{"formula": "Ru_2 cluster on the bare buckled-dimer Si(100) surface in its p(2×2) cell", "case": "putative ground state, reactive adsorption included", "xc": "r2SCAN+rVV10", "remark": "this method missed its lab check; it reacts with the surface, and a lower structure may well be missing", "binding energy per atom relative to isolated adatoms (positive = bound) [eV]": 0.72, "formation energy per metal atom (reference: bulk metal) [eV]": 0.99, "cohesive energy per atom of the adsorbed cluster, including its bonding to the surface, vs. free atoms (positive = bound) [eV]": 5.68}
{"formula": "clean TiN(100) surface after addition of 22.4 F/nm²", "case": "recoil ejection of F from the surface, individual trajectory of fluorine recoiling perpendicularly outward from the very top of the slab, initial kinetic energy 5.929 eV, 1 F–Ti bond to the surface, 0 K, 0.71 nm² cell", "xc": "r2SCAN molecular dynamics", "largest force drawing F back toward the surface [eV/Å]": 4.20, "upward displacement of the F atom at maximum force [Å]": 0.45, "polar emission angle as the F comes clear of the surface [degrees]": 0, "tangential kinetic energy of the fluorine atom as it breaks free of the surface [eV]": 0.00, "kinetic energy in the slab upon escape of the fluorine atom [eV]": 0.38, "maximum displacement magnitude among slab atoms when the F recoil has just cleared the surface [Å]": 0.25}
{"formula": "gaseous Zr(NEt2)4", "case": "name: tetrakis(diethylamido)zirconium", "xc": "ωB97X-D3(BJ)", "shortest Zr–N bond length (central atom to ligand) [Å]": 2.051, "maximum centre-to-ligand Zr–N distance [Å]": 2.064, "smallest N–Zr–N valence angle [degrees]": 106, "largest N–Zr–N bond angle [degrees]": 116}
{"formula": "gas-phase reaction Ru(chd)(CO)2 + Si(OH)3(Si(OH)3) → Ru(Si(OH)3)2(chd)(CO)2", "case": "second reactant: a molecular model of an oxygen vacancy, which is an Si-Si bond; surface modeled: silica; chd: 1,3-cyclohexadiene", "xc": "r2SCAN-D4//ωB97X-D3(BJ)", "remark": "not checked against measurements", "298 K activation enthalpy for the singlet channel measured from the separated-reactant asymptote [kJ/mol]": -23.7}
{"formula": "zinc-blende BP", "sg": "F-43m", "case": "Al on B's site, neutral, 1e20 defects/cm³", "xc": "HSE06 (partly with r2SCAN force constants) + T-matrix and Boltzmann transport", "remark": "the same calculation in r2SCAN missed its lab check", "300 K lattice thermal conductivity with phonon MFPs boundary-limited to 20 nm [W m-1 K-1]": 27.7, "300 K lattice thermal conductivity with phonon MFPs boundary-limited to 100 nm [W m-1 K-1]": 63.6, "300 K lattice thermal conductivity with phonon MFPs boundary-limited to 1000 nm [W m-1 K-1]": 126}
{"formula": "zircon (ZrSiO₄)", "case": "v_O defect, charge -1, spin 1/2, about Cs symmetry, nucleus: O with 1 Si at 1.61 Å and 2 Zr at 2.20 to 2.21 Å, 2.21 Å from the atom with the most spin, mean of 2 alike", "xc": "PBEsol on HSE06 geometries", "remark": "the sign means little, as η is near 1", "electric quadrupole interaction constant eQV_zz/h of O-17 [MHz]": -2.52}
{"formula": "Al(C2H5)Cl2(a) → AlCl2(a) + C2H5(a) at the Al-terminated Al3Ta(110) surface", "xc": "rev-vdW-DF2", "remark": "this method missed its lab check; the saddle is mainly another motion than the bond's breaking", "forward activation barrier from the adsorbed reactant [eV]": 0.66, "saddle-point energy with respect to the gaseous reactant [eV]": -1.41}
{"formula": "gaseous MoCp2Cl", "case": "name: chlorobis(cyclopentadienyl)molybdenum", "xc": "binary-encounter-Bethe (BEB) theory on Hartree-Fock orbitals with an ωB97M-V threshold", "remark": "not checked against measurements; its ionization threshold is unsure; Hartree-Fock's electronic state may differ from DFT's", "electron-impact total ionization cross section (TICS) at 50 eV [Å²]": 28.3, "electron-impact total ionization cross section (TICS) at 70 eV [Å²]": 29.8, "electron-impact total ionization cross section (TICS) at 100 eV [Å²]": 28.9, "electron-impact total ionization cross section (TICS) at 200 eV [Å²]": 22.8, "electron-impact total ionization cross section (TICS) at 500 eV [Å²]": 13.3, "electron-impact total ionization cross section (TICS) at 1000 eV [Å²]": 8.06}
{"formula": "clean Mo(110) surface", "case": "reaction Mo(MeCp)(CO)2(NO) → O* + C8H7MoNO2* (Mo(MeCp)(CO)2(NO) = dicarbonyl(methylcyclopentadienyl)(nitrosyl)molybdenum) at a full inhibitor layer of acetic acid (bound by AcOH → C2H3O* + O* + ½ H2; 3.9 per nm²), in-plane cell area 1.54 nm², pressure of the gas 10 Pa", "xc": "transition-state theory on rev-vdW-DF2//r2SCAN+rVV10", "remark": "not checked against measurements; from a constrained structure, not a true saddle; with estimated vibrations", "lg(r_net / s⁻¹) per site, competing pathways excluded, T = 150 °C": 4.2, "lg(r_net / s⁻¹) per site, competing pathways excluded, T = 250 °C": 4.2, "lg(r_net / s⁻¹) per site, competing pathways excluded, T = 350 °C": 4.1}
{"formula": "the gas-phase ion-pair formation e⁻ + HfCl(OMe)2 → HfCl(OMe)⁺ + OCH3⁻ + e⁻", "xc": "CCSD(T)//ωB97X-D3(BJ)", "remark": "not checked against measurements", "0 K thermochemical limit for the reaction [eV]": 10.46}
{"formula": "MgO", "sg": "Fm-3m", "case": "S on O's site, neutral, 1e20 defects/cm³", "xc": "PBEsol (partly with r2SCAN force constants) + T-matrix and Boltzmann transport", "remark": "the same calculation in r2SCAN missed its lab check", "⟨τph-def⁻¹⟩ at 2 THz (IFC perturbation only) [ns⁻¹]": 0.13, "⟨τph-def⁻¹⟩ at 3 THz (IFC perturbation only) [ns⁻¹]": 0.89, "⟨τph-def⁻¹⟩ at 4 THz (IFC perturbation only) [ns⁻¹]": 4.0, "⟨τph-def⁻¹⟩ at 6 THz (IFC perturbation only) [ns⁻¹]": 56, "⟨τph-def⁻¹⟩ at 8 THz (IFC perturbation only) [ns⁻¹]": 180, "⟨τph-def⁻¹⟩ at 12 THz (IFC perturbation only) [ns⁻¹]": 190}
{"formula": "interstitial O₂ molecule in a-InZnO with In:Zn = 1:1", "case": "at a site beside a void where it rests at charge 0 as a triplet O2 molecule, with O bonded to In at 2.60 Å, and O bonded to Zn at 2.29 Å, Zn at 2.40 Å, Fermi level at the conduction band minimum, against O2 gas", "xc": "r2SCAN", "remark": "a learned potential made the glass; not checked against measurements, and a related check on crystals missed; without dispersion; one site in one model; in a larger cell the conduction band may take its electrons", "E_form, charge state -2 [eV]": 1.01}
{"formula": "an intermediate of the gas-phase reaction C6H5NH2 + SiCl(OSiH3)3 → HCl + Si(OSiH3)3(NHC6H5)", "case": "singlet, whose only reacting bonds are the old H-N and the new Si-N; second reactant: a molecular model of a chloride; surface modeled: silica", "xc": "ωB97X-D3(BJ)", "r_Si–N (bond formed during the reaction) [Å]": 1.83, "Mayer bond order of the new Si–N bond made by the reaction": 0.88}
{"formula": "perovskite BaTiO3", "case": "(001) film at -3% biaxial strain, space group P4mm, pseudocubic axes a ≤ b, single domain at 0 K and fixed strain", "xc": "r2SCAN+rVV10 with PBEsol's Born charges and ε∞", "remark": "this method missed its lab check; the cell is polar, so this may be a frozen ferroelectric's response", "avg. static dielectric constant κ": 67.6, "static εr perpendicular to the film surface": 18.9, "static dielectric constant along a": 92.0, "εb(0)": 92.0, "static relative permittivity along the c axis": 18.9}
{"formula": "In-Zn-O in the amorphous phase (In:Zn at. ratio 2:1)", "case": "Zn atom (bonded to 4 O; 3.80 Å from the defect) at an O vacancy holding one H (charge +1; as H on metal; the missing O was bonded to 3 In; nearest metals In at 2.0 Å, In at 2.1 Å, In at 2.8 Å, In at 3.3 Å and In at 3.7 Å)", "xc": "r2SCAN", "remark": "not checked against measurements; a learned potential made the glass; without the cell's charged background, about 0.2 eV higher per unit of positive charge; with the core hole its sign may differ", "initial-state contribution to the Zn 1s binding energy shift from the average over Zn atoms in the defect-free film [eV]": 0.31, "initial-state chemical shift of the Zn 1s XPS binding energy from the same atom's defect-free value [eV]": 0.03}
{"formula": "β-Si3N4(0001) with 6.0 NH2 and 6.0 NH per nm²", "case": "reaction Hf-N-H* + SiH2I2 → Hf-N-SiH2I* + HI (next cycle's ligand exchange; following N-H* + HfCl4 → N-HfCl3* + HCl and then N-HfCl3* + NH3 → N-HfCl2(NH2)* + HCl and then N-HfCl2(NH2)* + NH3 → N-HfCl(NH2)2* + HCl and then N-HfCl(NH2)2* + NH3 → N-Hf(NH2)3* + HCl; the grafted Hf is bonded to one N and two NH2 of the surface), 1.50 nm² cell", "xc": "transition-state theory on r2SCAN+rVV10", "remark": "this method missed its lab check on barriers; a higher saddle may lie on the way", "log k (base 10, s⁻¹) referenced to the adsorbed state, T = 100 °C": -8.9, "log k (base 10, s⁻¹) referenced to the adsorbed state, T = 200 °C": -4.3, "log k (base 10, s⁻¹) referenced to the adsorbed state, T = 300 °C": -1.3, "log k (base 10, s⁻¹) referenced to the adsorbed state, T = 400 °C": 0.8}
{"formula": "amorphous TiO2 with 4.1 OH per nm²", "case": "bis(cyclopentadienyl)dimethylhafnium adsorbed, 1.46 nm² cell", "xc": "ωB97M-V//r2SCAN+rVV10", "remark": "not checked against measurements; one patch of a glass that a learned potential made", "adsorption energy of the intact molecule, negative when bound [eV]": -1.21}
{"formula": "Ir", "sg": "Fm-3m", "case": "free-standing 1.11 nm thick (111) film, 5 atomic layers, with 7.8 O atoms/nm² adsorbed in an ordered layer on the top face, 300 K, current along [10-1]", "xc": "r2SCAN", "remark": "not checked against measurements", "Sharvin conductance per unit width [G₀/nm]": 21.5, "ballistic electrical conductance divided by cross-section area [×10¹⁵ S/m²]": 1.50, "ballistic conductance per unit area normalised by its bulk value": 0.748, "ratio of electrical conductivity to that of the bulk for a common constant relaxation time": 0.497}
{"formula": "amorphous In-Ga-Zn oxide (In:Ga:Zn = 1:2:1)", "case": "Zn atom (bonded to 4 O; 3.23 Å from the defect) at an O vacancy holding one H (charge +1; as H on metal; the missing O was bonded to 3 Ga; nearest metals Ga at 1.7 Å, Ga at 2.7 Å, Zn at 3.2 Å, Ga at 3.3 Å and Zn at 3.5 Å)", "xc": "LAK on r2SCAN geometries", "remark": "such values missed their lab check; a learned potential made the glass", "C_Q(⁶⁷Zn) [MHz]": 25.5}
{"formula": "Re substituting for W in amorphous W₂N", "case": "site-averaged", "xc": "r2SCAN", "remark": "not checked against measurements; a learned potential made the glass", "site-substitution energy against elemental bulk Re and W [eV]": -0.03}
{"formula": "amorphous mixed oxide of indium, gallium and zinc in the atomic proportions 2:2:1", "case": "In atom (bonded to 5 O; 3.11 Å from the defect) at interstitial H (charge +1; as a hydroxyl; nearest metals Ga at 2.3 Å, Zn at 2.5 Å, Zn at 2.9 Å, In at 3.0 Å and In at 3.1 Å)", "xc": "r2SCAN", "remark": "such values missed their lab check, which had only other elements; a learned potential made the glass; the sign means little, as η is near 1", "indium-115 quadrupolar coupling C_Q [MHz]": -142, "quadrupolar asymmetry parameter ηQ": 0.94}
{"formula": "a-InGaZnO₄", "case": "O atom (neighbours Ga at 1.89 Å (which has 4 O), Ga at 1.90 Å (4 O), In at 2.28 Å (6 O)), quenched structure 5, no defects", "xc": "r2SCAN", "remark": "not checked against measurements; a learned potential made the glass", "initial-state contribution to the O 1s binding energy shift from the average over O atoms in the defect-free film [eV]": 0.25}
{"formula": "a free-standing (001) film of 6 cation layers cut from polar orthorhombic (Pca21) Hf0.5Zr0.5O2", "case": "polar axis c, Hf and Zr in alternate planes, 1×2 cell, with 2 × (OH⁻ added on the positive face and H⁺ added on the negative face), doped with 2 N for O and 1 O vacancy per 53 Å² cell, dopants in the middle layers", "xc": "one-shot HSE06 on r2SCAN+rVV10 orbitals and geometries", "remark": "not checked against measurements; includes the doped film's leaving its phase", "E_sol (NH₃ in, H₂O out) [eV per N]": 2.316}
{"formula": "Al substituting for Ru at the coincidence interface of RuAl(110) with Ti-terminated TiN(111)", "case": "substituting on the most open Ru site, one antisite atom per 1.64 nm², matched at 13:21 surface cells, rotated by 11.3°, TiN strained by 1.7% and -1.2%", "xc": "r2SCAN", "remark": "not checked against measurements; an idealized interface, with no sites tried inside the TiN", "energy change on moving the solute from a substitutional site in bulk RuAl to the segregation site [eV]": 0.44}
{"formula": "solid C9H27Ge3P (SMILES [CH3][Ge]([CH3])([CH3])[P]([Ge]([CH3])([CH3])[CH3])[Ge]([CH3])([CH3])[CH3])", "case": "molecular crystal, space group P21/c, 4 formula units per primitive cell, hypothetical packing copied from the Si analogue", "xc": "rev-vdW-DF2", "remark": "this method missed its lab check on differences between like compounds; this functional's sublimation energies depend on the pseudopotentials", "sublimation energy at 0 K without ZPE [kJ/mol]": 92.1, "heat of sublimation at 298 K (approximated as static energy − 2RT) [kJ/mol]": 87.1, "static sublimation energy without molecular relaxation [kJ/mol]": 94.4, "molecular relaxation energy (gas-phase minimum minus isolated molecule at its crystal geometry) [kJ/mol]": -2.3}
{"formula": "In-Zn-O in the amorphous phase (In:Zn at. ratio 1:5)", "case": "O atom (bonded to 3 In; 2.28 Å from the defect) at interstitial H (charge -1; as H on metal; nearest metals Zn at 1.7 Å, Zn at 1.7 Å, In at 2.7 Å, In at 3.0 Å and Zn at 3.0 Å)", "xc": "r2SCAN", "remark": "such values missed their lab check; a learned potential made the glass; usually not the lowest form at this charge", "¹⁷O QCC (C_Q) [MHz]": 4.39, "quadrupolar asymmetry parameter ηQ": 0.39}
{"formula": "interstitial B at the coincidence interface of tetragonal MoSi2(110) with two sheets of graphene", "case": "interfacial area of 0.71 nm² per solute, 4:13 surface-cell matching, rotated 13.9°, strains of 2.1% and 1.8% applied to the graphene", "xc": "r2SCAN+rVV10", "remark": "not checked against measurements; an idealized interface, with no sites tried inside the graphene", "minimum segregation energy over all sites, referenced to an interstitial site in bulk MoSi₂ (negative = attractive) [eV]": -1.84}
{"formula": "surface reaction HfBr₃_ads → HfBr₂_ads + Br_ads on HfN(100), Hf/N termination", "xc": "rev-vdW-DF2", "remark": "this method missed its lab check; the program warned about an electronic state", "forward activation barrier from the adsorbed reactant [eV]": 0.28}
{"formula": "CH2N adsorbed on Si-terminated TaSi2(10-12)", "xc": "optB88-vdW//rev-vdW-DF2", "remark": "the same calculation in rev-vdW-DF2 missed its lab check; the surface itself rearranges", "energy of formation from CH₄(g), NH₃(g) and H₂(g) [eV]": 0.41}
{"formula": "BaCu₄As₂", "sg": "R3̄m", "case": "r2SCAN-relaxed structure", "xc": "r2SCAN + Boltzmann transport with a constant relaxation time", "remark": "this method missed its lab check on Hall coefficients for a constant mean free path", "weak-field ordinary Hall coefficient at 295 K with the magnetic field along the a axis [×10⁻¹⁰ m³/C]": -11.4, "ordinary Hall coefficient R0 in the low-field limit (T = 295 K, H ∥ c, negative for electrons) [×10⁻¹⁰ m³/C]": 3.27, "ordinary ⟨RH⟩ (295 K, B → 0, orientation average) [×10⁻¹⁰ m³/C]": -6.48}
{"formula": "tetragonal (P42/nmc) HfO2 with La on 12.5% of the cation sites and compensating vacancies on 3.12% of the O sites, with the dopants clustered on neighbouring sites", "case": "stress-free, Hf28La4O62 cell", "xc": "HSE06", "remark": "the same calculation in r2SCAN+rVV10 missed its lab check; the tetragonal cell is distorted, and is tetragonal only on average", "tr(ε^S)/3 (static, relative)": 27.8, "smallest principal component of the clamped static dielectric tensor": 22.4, "intermediate principal static dielectric constant (strain-clamped)": 27.6, "greatest principal value of the static relative permittivity tensor at zero strain change": 33.3}
{"formula": "clean W(110) surface", "case": "reaction SiH3(NSi2H6) → SiH3* + NSi2H6*, in-plane cell area 1.13 nm², pressure of the gas 10 Pa", "xc": "transition-state theory on r2SCAN+rVV10", "remark": "this method missed its lab check on sticking probabilities; with estimated vibrations", "log10(ν / s⁻¹) of the reaction out of the adsorbed state at 250 °C": 13.0, "log10[k(250 °C)/s⁻¹] for the adsorbed precursor state reacting": 7.5}